Calculated properties

formula & space group & functional & E_f [eV atom⁻¹] \\
\hline
Ca2SnSe4 & Pbam, #55 & vdW-DF-cx & -1.32 \\
Mg2BeZn3Te6 & P3m1, #156 & r2SCAN & -0.67 \\